With rev-vdW-DF2//r²SCAN+rVV10, we obtain for the reaction O-H* + HfCl4 → O-HfCl3* + HCl at a full inhibitor layer of p-toluidine (bound by toluidine + OH* → C7H8N* + H2O; 4.2 per nm²) on amorphous HfO2 surface bearing 6.7 OH groups per nm² (1.19 nm² cell) (remark: not checked against measurements; one patch of a glass that a learned potential made; other bonds change too) an energy of the adsorbed products relative to the separated reactants of 0.58 eV and an overall reaction energy, separated reactants to separated products of 0.95 eV. With optB88-vdW//r²SCAN+rVV10, we obtain for the reaction [CH3S]* + Mo(CO)6 → [CH3S]Mo(CO)5* + CO at a full inhibitor layer of methanethiol (bound by MeSH → CH3S* + ½ H2; 6.2 per nm²) on bare TiN(100) (1.78 nm² cell) (remark: not checked against measurements) an energy of the adsorbed products relative to the separated reactants of 0.44 eV and an overall reaction energy, separated reactants to separated products of 0.46 eV.